According to PBE, GaIn₄P₅ (Imm2) (under uniaxial strain of -1.5% in the [001] direction) has an electron effective mass of 0.04 m_e.